Simulation summary

DFT (r2SCAN) gives Ru$_3$Si [P6$_3$/mmc, hexagonal] a computed E$_g$ of 0.00 eV.
r²SCAN+rVV10 gives Cu$_2$PF [P6/mmm, hexagonal] a computed E$_g$ of 0.00 eV.
r²SCAN+rVV10 gives Cu2O(SeO4) [C2/m] a computed E$_g$ of 1.08 eV.
r²SCAN+rVV10 predicts that MgZrTe$_3$ [R$\bar{3}$, rhombohedral] has a computed E$_g$ of 0.46 eV.
DFT (r2SCAN) predicts that CoGaGe [P4/nmm] has a computed E$_g$ of 0.00 eV.
HSE06+D3 gives BaTe$_2$F$_{10}$ [C2/c, monoclinic] a computed E$_g$ of 6.69 eV.
DFT (r2SCAN) gives Pd$_2$C [Amm2, orthorhombic] a computed E$_g$ of 0.00 eV.
hybrid DFT (HSE06) predicts that Cu$_2$FeGaS$_4$ [P222$_1$, orthorhombic] has a computed E$_g$ of 1.64 eV.
r²SCANh predicts that GeTcO$_4$ [Cmmm, orthorhombic] has a computed E$_g$ of 2.35 eV.
DFT (r2SCAN) predicts that Ba$_3$Sb$_2$P$_4$ [Cc, monoclinic] has a computed E$_g$ of 0.62 eV.
hybrid DFT (HSE06) predicts that AgAuNb4Br4F24 [P-1] has a computed E$_g$ of 0.65 eV.
r²SCAN+rVV10 gives Si2Sb3 [Cmce] a computed E$_g$ of 0.00 eV.